{"compound": "HgSc2Se4", "space_group": "P2/m", "method": "r²SCAN+rVV10", "volume [Å3/atom]": 25.7}
{"compound": "TiFe5", "space_group": "F-43m", "method": "PBE", "calculated band-gap energy [eV]": 0.00}